| Crystal | Symmetry | Case | Theory | Remark | Result |
|---|---|---|---|---|---|
| AuCu | C2/m | - | GGA-PBE | - | shortest distance between two atoms 2.649 Å |
| Mo₃S₈Sn | P6̄m2 | neutral vacancy on the S sublattice (site 1 of 4), 36-atom cell, from the pure elements | PET-OMAD-S (machine-learned potential) | doubtful: it includes the strain energy of another functional's geometry | formation energy 3.2 eV |